Simulation summary

compound	symmetry	case	method	ΔE_sub [eV]
IrAs3	Im-3	Pd substituting for Ir, 1 in 8	r2SCAN	1.55